## Hf2ZnIn (space group P4/mmm), (110) surface, 10.7 Å film
HISS results
calculated energy gap: 0.0 eV